crystal, system, method, remark, thermodynamic threshold energy at 0 K [eV]
electron-induced heterolysis Co(CO)(NO)(PH3) → Co(CO)(PH3)⁺ + NO⁻ in the gas phase, -, CCSD(T)//ωB97X-D3(BJ), not checked against measurements; some of this molecule's thresholds have a large triples correction, 8.23
the gas-phase dissociative ionization e⁻ + GeCl4(NHMe2) → GeCl3(NHMe2) + Cl⁺ + 2 e⁻, -, PBE0-D3(BJ)//ωB97X-D3(BJ), not checked against measurements, 16.17
the gas-phase dissociative electron attachment e⁻ + Ir(C2H4)(CO) → Ir(C2H4)⁻ + CO, -, B2GP-PLYP-D3(BJ)//ωB97X-D3(BJ), not checked against measurements; a ground state's spin is unsure, 2.02
gas-phase dissociative electron attachment e⁻ + WO2(NEtMe)2 → WO(NEtMe)2 + O⁻, -, B2GP-PLYP-D3(BJ)//ωB97X-D3(BJ), not checked against measurements, 5.92
electron-impact production of H⁺ from gaseous ZnH with neutral Zn and 2 free electrons in the final state, -, ωB97M-V//ωB97X-D3(BJ), not checked against measurements, 14.35
the gas-phase dissociative ionization e⁻ + NbCl5 → NbCl4 + Cl⁺ + 2 e⁻, -, CCSD(T)//ωB97X-D3(BJ), not checked against measurements, 15.78
NH2⁻ formation from GeCl(NH2)2 by gas-phase DEA with loss of neutral GeCl(NH2), -, ωB97M-V//ωB97X-D3(BJ), not checked against measurements, 0.71
gas-phase dissociative ionization e⁻ + SnMe(NH2)3 → Sn(NH2)3 + CH3⁺ + 2 e⁻, -, B2GP-PLYP-D3(BJ)//ωB97X-D3(BJ), not checked against measurements, 12.50
gas-phase dissociative ionization e⁻ + ZnEt(CF3) → ZnEt⁺ + CF3 + 2 e⁻, -, r2SCAN-D4//ωB97X-D3(BJ), not checked against measurements, 10.02
the gas-phase ion-pair formation e⁻ + nBuNH2 → nBu⁺ (rearranged) + NH2⁻ + e⁻, parent molecule: butylamine, B2GP-PLYP-D3(BJ)//ωB97X-D3(BJ), not checked against measurements, 9.90
gas-phase dissociative electron attachment e⁻ + GeH3(OiPr) → GeH3⁻ + OiPr, -, PBE0-D3(BJ)//ωB97X-D3(BJ), not checked against measurements, 1.98
gas-phase dissociative ionization e⁻ + CuCp(C2Me2) → Cu(C2Me2)⁺ + Cp + 2 e⁻, C2Me2: 2-butyne, PBE0-D3(BJ)//ωB97X-D3(BJ), not checked against measurements, 9.16